Computed values

## substitutional fluorine impurity (F_O) in amorphous InGaZnO4 prepared by melt quenching at 3 K/ps, O site coordinated by two Zn (2.02, 2.10 Å) and two In (2.07, 2.12 Å) in the pristine host, Fermi level at CBM, relative to ½F2 and ½O2
HISS results
remark: a learned potential made the glass; not checked against measurements; one site in one model; the ion has left its site, so it's more like an interstitial near a neutral vacancy
E_form, charge state -1: 0.26 eV

## elementary step CH2CHCH2* + * → CH2CHCH* + H* on CoSi2(111) with Si termination
r2SCAN+rVV10//rev-vdW-DF2 results
remark: not checked against measurements
surface reaction energy ΔE, each adsorbate in its own cell: -0.12 eV

## a-Al2O3 with an OH site density of 7.2 sites/nm², reaction O-H* + Ru(EtCp)(NC4H4) → O-Ru(EtCp)* + pyrrole (Ru(EtCp)(NC4H4) = (ethylcyclopentadienyl)(pyrrolyl)ruthenium), 1.11 nm² supercell, gas pressure 10 Pa
transition-state theory on r2SCAN+rVV10 results
remark: this method missed its lab check on sticking probabilities; a lower path may exist; one patch of a glass that a learned potential made; the slab has a lower form
log₁₀ of the net reaction rate per surface site (s⁻¹) at 150 °C, side reactions ignored: -7.8
log₁₀ of the net reaction rate per surface site (s⁻¹) at 250 °C, side reactions ignored: -3.7
log₁₀ of the net reaction rate per surface site (s⁻¹) at 350 °C, side reactions ignored: -1.1
log₁₀ of the net reaction rate per surface site (s⁻¹) at 450 °C, side reactions ignored: -0.9

## nickel monoaluminide (Pm-3m), N bound to the Ni vacancy
PBEsol on rescaled r2SCAN geometries results
remark: not checked against measurements
log₁₀ c_v for 50% N trapping at 100 °C (c_v in vacancies per host atom): -13.4
log₁₀ c_v for 50% N trapping at 400 °C (c_v in vacancies per host atom): -7.7
log₁₀ c_v for 50% N trapping at 800 °C (c_v in vacancies per host atom): -5.0

## CH2CCH* → CH2CC* + H* on the Mo/N-terminated β-Mo2N(001) surface
rev-vdW-DF2 results
remark: this method missed its lab check; the program warned about an electronic state
activation barrier relative to the adsorbed reactant: 0.26 eV

## V_O in a-In-Ga-Zn-O (In:Ga:Zn = 3:1:2), Δμ = 0 relative to ½O2, E_F = CBM, sample 6 with 168 atoms
HISS results
remark: a learned potential made the glass; not checked against measurements
formation energy at the most stable site in charge state +2: 2.54 eV

## the gas-phase dissociative ionization e⁻ + TaClBr → TaBr⁺ + Cl + 2 e⁻
B2GP-PLYP-D3(BJ)//ωB97X-D3(BJ) results
remark: not checked against measurements; a ground state's spin is unsure
thermochemical threshold E_th(0 K): 12.48 eV

## SiH3N(CH3)2 adsorbed on δ-Ni2Si(100) (b < a < c setting) with Ni termination
RPBE//rev-vdW-DF2 results
remark: the same calculation in rev-vdW-DF2 missed its lab check; some starts fell apart, so it may be short-lived
adsorption energy (negative values indicate binding): -1.14 eV
E_f (vs. CH4(g), NH3(g), SiH4(g), H2(g)): 0.99 eV

## a free-standing (011) film of 8 cation layers cut from polar orthorhombic (Pca21) HfO2, polar axis c, at -1.5% biaxial strain, bare, faces named by its polarization as cut
r2SCAN+rVV10 results
remark: not checked against measurements; the film left that phase as it relaxed, and what it became depends on the search
slab excess energy over the equally strained bulk, divided by the combined area of both faces: 1.750 J m⁻²
energy relative to the unstrained bulk monoclinic (P21/c) phase: 556.5 meV per cation
vacuum-level shift on going from the negatively to the positively polarised face: 0.00 eV

## the aqueous equilibrium CH6N⁺ ⇌ CH5N + H⁺, ligand, in any protonation state: methylamine
PBE0-D3(BJ)/SMD//B3LYP-D4 with 12 explicit outer waters results
remark: the method's mean absolute error on like measurements is 1.6 log units
−log K_a at 25 °C: 8.9

## aqueous [Zn(OH)3(H2O)]⁻, distorted tetrahedral, singlet
B3LYP-D4/C-PCM with no outer waters results
bond distance between zinc and the hydroxyl oxygen: 1.944 Å
Zn–O distance to the aqua ligand: 2.237 Å

## amorphous In-Ga-Zn oxide (In:Ga:Zn = 4:2:3), O atom (bonded to 2 In and 1 Ga; to 1 In, 1 Ga and 1 Zn without the defect; 3.36 Å from the defect) at interstitial H (charge +1; as a hydroxyl; nearest metals Zn at 2.5 Å, In at 2.6 Å, Ga at 2.6 Å, In at 3.3 Å and Ga at 3.4 Å)
HSE06 on r2SCAN geometries results
remark: such values missed their lab check; a learned potential made the glass; includes a lasting rearrangement of the glass
¹⁷O quadrupolar coupling constant C_Q: 5.81 MHz

## unsupported 8-cation-layer (011) slab cleaved from ferroelectric o-Hf0.5Zr0.5O2 (Pca21), polarization along c, Hf and Zr on alternating planes, (1×2) surface cell of 75 Å² with 1 extra F⁻ on the positive side and 1 F on O sites on the negative side
r2SCAN+rVV10 results
remark: not checked against measurements
interlayer relaxation between cation layers 7 and 8 relative to the bulk (numbered from the positive polar surface): -13.3 %

## e + IrCl2Br → Cl + IrClBr+ + 2e (dissociative ionization, gas phase)
B2GP-PLYP-D3(BJ)//ωB97X-D3(BJ) results
remark: not checked against measurements; a ground state's spin is unsure
thermochemical threshold E_th(0 K): 12.27 eV

## antipolar orthorhombic (Pbca) HfO2 with Si on 9.38% of the cation sites, stress-free, one quasi-random Hf29Si3O64 cell
HSE06 on r2SCAN+rVV10 geometries results
remark: not checked against measurements; the polar phase is strongly distorted
energy difference from the polar Pca2_1 phase, E − E(Pca2_1): 49.4 meV per formula unit

## the gas-phase reaction Mn(EtCp)2 + NH3 → Mn(EtCp)(NH2) + EtCpH
r2SCAN-D4//PBE0-D3(BJ) results
remark: not checked against measurements; the functionals disagree widely; a ground state's spin is unsure
reaction enthalpy change, ΔH_rxn (298 K): 100.2 kJ/mol

## NH2/OH/NH-terminated a-Si2N2O (1.7, 3.4 and 3.4 groups/nm², respectively), etch step (*NH)(*O)SiF2 + HF(g) + H2O(g) → (*O)SiF3···*NH2 + H2O(g) (HF adding across the Si-N back bond, with H2O as the proton's relay; once the site has reacted with 1 HF), initial-state bond distances at the Si site: 1.58 and 1.60 Å to F, 1.62 Å to O, 1.68 Å to N, surface cell of 1.18 nm²
HSE06-D3(BJ)//r2SCAN+rVV10 results
remark: r2SCAN+rVV10 missed its lab check on barriers; a lower path may exist; its edge-sharing tetrahedra may be unusually reactive; one patch of a glass that a learned potential made; one site of one small amorphous model; other bonds change too; the surface is metastable, as it has a lower form
E_a,rev (from adsorbed products): 1.47 eV

## Ni(CH2CHCH2)2/NiSi(111) with mixed Ni/Si termination
rev-vdW-DF2 results
ΔE_ZPE upon adsorption: 0.03 eV
q_ads (Bader): -1.17 e
adsorption-induced work function shift Δφ for a surface area of 1.16 nm² per adsorbate: -0.84 eV
highest unscaled harmonic adsorbate frequency ω_max: 3107 cm⁻¹

## gas-phase complex formed between NH3 and cyclic OSiH2OSiH2 before they react to yield NH2SiH2OSiH2OH, singlet; second reactant: a molecular model of a siloxane ring of two Si; surface modeled: silica
PBE0-D3(BJ)//ωB97X-D3(BJ) results
remark: not checked against measurements
enthalpy minus the summed enthalpies of the isolated reactants, all at 298 K: -44.3 kJ/mol

## a-Ga2O3, O atom (bonded to 3 Ga; 2.82 Å from the defect) at an O vacancy (charge 0; the missing O was bonded to 3 Ga; nearest metals Ga at 1.5 Å, Ga at 1.7 Å, Ga at 2.0 Å, Ga at 2.8 Å and Ga at 3.1 Å)
LAK on r2SCAN geometries results
remark: such values missed their lab check; a learned potential made the glass
¹⁷O quadrupolar coupling constant C_Q: 3.58 MHz

## amorphous In-Ga-Zn-O (In:Ga:Zn = 1:3:2), Ga atom (bonded to 5 O; 3.78 Å from the defect) at interstitial H (charge -1; as H on metal; nearest metals Ga at 1.6 Å, Ga at 2.4 Å, Zn at 2.4 Å, Ga at 2.8 Å and Zn at 2.9 Å)
LAK on r2SCAN geometries results
remark: such values missed their lab check; a learned potential made the glass; usually not the lowest form at this charge; includes a lasting rearrangement of the glass
⁷¹Ga QCC (C_Q): 25.6 MHz

## CH3N(CH3)CH2C(CH3)O/Cu(111)
RPBE//rev-vdW-DF2 results
remark: the same calculation in rev-vdW-DF2 missed its lab check
adsorption energy (negative values indicate binding): 0.52 eV
E_f (vs. CH4(g), H2O(g), NH3(g), H2(g)): 6.89 eV

## the gas-phase reaction Al(CH3)2F → Al(CH3)F + CH3
RPBE//PBE0-D3(BJ) results
remark: not checked against measurements
molar enthalpy of reaction at 298 K: 308.2 kJ/mol

## gas-phase dissociative ionization e⁻ + Mo(EtCp)H2 → MoH2 + EtCp⁺ + 2 e⁻
B2GP-PLYP-D3(BJ)//ωB97X-D3(BJ) results
remark: not checked against measurements; a ground state's spin is unsure
thermochemical threshold E_th(0 K): 11.47 eV

## NbCl5* + SiCl3* → NbCl4* + SiCl4* step on the (10-12) surface of NbSi2 with Si termination
r2SCAN+rVV10//rev-vdW-DF2 results
remark: this method puts whole depositions too far uphill
surface reaction energy ΔE, each adsorbate in its own cell: 0.37 eV

## β-Ga2O3 (C2/m) with Ta on 4.17% of the Ga sites (1.6×10²¹ cm⁻³), periodic array of neutral dopants, site beside 6 O, at the undoped r2SCAN lattice, no spin-orbit coupling
HSE06 on r2SCAN geometries results
remark: not checked against measurements
M_tot per dopant: 1 μ_B
magnetic moment of the tantalum atom: 0.74 μ_B
magnetic moment on the atoms neighboring Ta: -0.01 μ_B

## Si dangling bond (backed by two Ge and one Si) with Sb in place of the Si near the interface of HfO2/SiO2 on Si0.75Ge0.25(001) strained to Si, in Si0.75Ge0.25, 0.6 Å from interface 4 (lower (001) face of Si0.75Ge0.25, against SiO2)
HISS results
remark: one site in one model; shallow levels aren't counted
stable charge state for E_F from E_V to E_C in Si0.75Ge0.25: 0.00 e

## YCo2B2 (I4/mmm), r²SCAN geometry
LAK + Boltzmann transport with a constant relaxation time results
remark: the same calculation in r2SCAN missed its lab check on Hall coefficients for a constant mean free path
ordinary Hall effect (OHE) coefficient in a weak a-axis magnetic field at 295 K (negative for electrons): 2.02 ×10⁻¹⁰ m³/C
ordinary Hall resistivity per unit field ρ_H/B at 295 K for weak B along c (negative for electron-like conduction): 1.98 ×10⁻¹⁰ m³/C
ordinary R_H at 295 K (low-field limit, directional average, negative if electron-like): 2.01 ×10⁻¹⁰ m³/C

## amorphous In-Ga-Zn oxide (In:Ga:Zn = 1:1:2), In atom (neighbours O at 2.09, 2.12, 2.20, 2.28 and 2.40 Å; nearest metal Zn at 3.21 Å; 2.24 Å from the defect) at an O vacancy (charge +1; the missing O was bonded to 2 In and 1 Ga; nearest metals Ga at 1.8 Å, In at 2.2 Å, In at 2.2 Å, Ga at 3.3 Å and Ga at 3.5 Å)
LAK on r2SCAN geometries results
remark: not checked against measurements; a learned potential made the glass; it may ionize in a larger cell; the isotropic part lacks core polarization; this form is never the stable one in HSE06
¹¹⁵In isotropic hyperfine coupling constant: 768 MHz
principal value of A(¹¹⁵In) with the smallest magnitude: 734 MHz
intermediate-magnitude principal value of the ¹¹⁵In hyperfine tensor: 740 MHz
principal ¹¹⁵In hyperfine coupling constant of greatest magnitude: 828 MHz

## the reaction SiBrCl* → SiBr* + Cl* on Si-terminated TiSi(210) (axes b < c < a)
optB88-vdW//rev-vdW-DF2 results
remark: the same calculation in rev-vdW-DF2 missed its lab check
activation barrier relative to the adsorbed reactant: 0.12 eV

## Mn at the coincidence interface between Cu(111) and bcc Ta(110), 0.78 nm² of interface per solute atom, supercell with 14:10 surface cells, rotation angle 10.2°, in-plane strains in Ta of 3.1% and -2.7%
DFT (r2SCAN) results
remark: not checked against measurements; an idealized interface, with no sites tried inside the Ta; the conductor would break within itself first
solute segregation energy to the free Cu fracture surface relative to a substitutional site in bulk Cu (negative if bound): -0.11 eV

## wurtzite AlN (P63mc), interstitial H next to interstitial H, charge -1, spin 1/2, about C3v symmetry, nucleus: Al with 4 N at 1.87 to 1.90 Å and 1 H at 2.00 Å, 2.0 Å from the atom with the most spin, mean of 3 alike
PBEsol on HSE06 geometries results
remark: this charge is never the stable one
²⁷Al quadrupolar coupling constant: -1.06 MHz
Voronoi atomic spin population ρ: 0.005 electrons